Simulation summary

TiSi2-type RuAl₂, Lu_Ru center, 1 in every 8 substituted by HSE06 -> calculated gap between filled and empty levels 0.000 eV
orthorhombic ordered In₀.₈₇₅Ga₀.₁₂₅Sb (space group Pmm2) by r²SCAN -> calculated gap between filled and empty levels 0.000 eV
Ca2PdH4 (space group I4/mmm), Rh substituting for Pd, 1 in 5 by LC-ωPBE (remark: doubtful: the run may have ended in a false, metastable or unconverged electronic or spin state) -> calculated gap between filled and empty levels 0.000 eV, net spin moment of the cell 0.500 μB, largest spin moment on one atom 0.385 μB
chalcopyrite CdGeAs₂, Bi_Cd center, 1 in every 8 substituted by HSE06 -> calculated gap between filled and empty levels 0.000 eV
MgZn6Te7 (space group R3m), neutral Zn vacancy (site 6 of 6), 42-atom cell by r²SCAN -> calculated gap between filled and empty levels 0.000 eV
monoclinic Cu₂CdGeSe₂Te₂ (space group C2) by PBE0 -> calculated gap between filled and empty levels 1.405 eV
monoclinic Li₃SbNi₂O₆ (space group C2/m), Liᵢ[0] center, cell size N_atoms = 36 by HSE06 -> calculated gap between filled and empty levels 0.951 eV, net spin moment of the cell 11 μB, largest spin moment on one atom 1.728 μB
rhombohedral Cd₅HgSe₆ (space group R3), Bi_Se center (site 3 of 4), 1 in every 12 substituted by BEEF-vdW (remark: doubtful: the moment doesn't fit the electron count, so bands are partly filled on this k-mesh) -> calculated gap between filled and empty levels 0.000 eV